Simulation summary

tetragonal Ti₂Mn₂VFeAl₂ (No. 115) by HLE17 (remark: doubtful) → density of states within about 0.2 eV of the Fermi level 0.641 states/eV per atom, spin polarisation near the Fermi level -31.68 %, largest spin moment on one atom 3.574 μB
tetragonal Ta₂WFe (No. 123), FM spin arrangement by WC (remark: doubtful: the run may have ended in a false, metastable or unconverged electronic or spin state) → magnetic moment 0.00 μB per atom
monoclinic PtZn₂Ag₂ (No. 8) by r²SCAN → mean distance from the Zn site to its 12 nearest neighbours 2.839 Å
In2Al5As4P3 (R3m) by PBEsol → hole mass (harmonic mean over directions) 0.256 m_e
PbCd3Te4 (R3m) by SCAN+rVV10 (remark: doubtful: it includes the strain energy of another functional's geometry) → formation energy -0.34 eV per atom
hexagonal TiFe₆Ge₄Si₂ (No. 191), -1.5% strain applied along the [11̄00] axis by PET-OMat-S (machine-learned potential) → energy relative to the unstrained cell 1.565 meV/atom, uniaxial stress, positive in tension -2.616 GPa
tetragonal NaAlSiSe₄ (No. 82), constrained to the NaAlSiS₄ lattice by r²SCAN → calculated smallest direct gap 3.510 eV
trigonal Hf₃SSe₂Te₃ (No. 156), +0.8% (0001) biaxial strain by r²SCAN+rVV10 → strain normal to the (0001) plane -0.472 %